Calculated properties

AlGa2NAs2 (space group Imm2) by MACE-MPA-0 (machine-learned potential) (remark: doubtful: it relaxed to a cell whose proportions differ from the given one's by over 8%; without LO-TO splitting) -> highest zone-center phonon 473 cm⁻¹